Within LDA, GeSb2Se2Te2 (space group R3m, no. 160) (remark: doubtful: it includes the strain energy of another functional's geometry) is found to have a formation energy of -0.11 eV per atom. α-WO3 (space group P4/ncc, no. 130) was studied in r²SCAN (remark: doubtful: it includes the strain energy of another functional's geometry), where its formation energy equals -2.31 eV per atom. In experiments on WO3 (monoclinic, P21/c), the formation enthalpy is -842.7 kJ/mol (298 K). Within PBE+D3(BJ), TiS3 (space group P21/m, no. 11) is found to have a formation energy of -1.14 eV per atom. Within LAK, WMoO6 (space group Imma) (remark: doubtful: it includes the strain energy of another functional's geometry) is found to have a formation energy of -2.27 eV per atom. Within LDA, Pd4Ag5Sn3 (space group P3m1, no. 156) (remark: doubtful: it includes the strain energy of another functional's geometry) is found to have a formation energy of -0.22 eV per atom. Within r²SCAN, Heusler ScAu2In is found to have a formation energy of -0.70 eV per atom. Within AM05, CoCuSi2 (space group Pmc21, no. 26) (remark: doubtful: it includes the strain energy of another functional's geometry) is found to have a formation energy of -0.31 eV per atom. Within PBE, Sn6SiGe3 (space group Pm) (remark: doubtful: it includes the strain energy of another functional's geometry) is found to have a formation energy of 0.07 eV per atom. Mg2GeO2Se2 (space group Cm, no. 8) was studied in PBEsol, where its formation energy equals -1.46 eV per atom. Within PBE, a sheet of Ge4Te3Se is found to have a formation energy of -0.08 eV per atom. Within PBEsol, In2Ga3As2N3 (space group C2, no. 5) is found to have a formation energy of -0.17 eV per atom. Ca3CdC4O12 (space group P-1, no. 2) was studied in MACE-MPA-0 (machine-learned potential), where its formation energy equals -2.21 eV per atom.